Computed values

Compound, Space group, Case, Method, Remark, Surface energy per unit area [J/m²], measured
(001)-oriented Zr2Co2In surface, "P4/mbm, tetragonal", -, r²SCAN, -, 1.8, -
Sr2GaSbS5, Pnma, (010) surface, r²SCAN+rVV10, -, 0.5, -
CaY2O4, Fd-3m, (100) surface, r²SCAN, -, 1.1, -
Mg2PN3, Cmc21, (110) surface, r²SCAN, -, 1.9, -
Fe3ZnB2, C2/m, (001) surface, r²SCAN, -, 1.8, -
yttrium thiophosphate (YPS4), "I41/acd, tetragonal", (100)-oriented surface, r²SCAN, -, 0.3, -
(20-21)-oriented Mn2Al5 surface, "P63/mmc, hexagonal", -, r²SCAN, -, 1.6, -
Mg30NbVO32, P4/mmm, (001) surface, r²SCAN+U, may be polar, 1.0, -
rutile (titanium dioxide), -, (310)-oriented surface, r²SCAN+U+rVV10, -, 1.4, "TiO2 (rutile, P42/mnm): mean surface energy 2.2 J/m² (surface enthalpy)"
manganese(II) sulfide (MnS), "P63/mmc, hexagonal", (10-10)-oriented surface, r²SCAN, -, 0.7, -
(21-31)-oriented Lu3AlO6 surface, "R-3, rhombohedral", -, r²SCAN, -, 1.4, -
Bi2O2(SO4), "C2/c, monoclinic", (110)-oriented surface, r²SCAN+rVV10, -, 0.6, -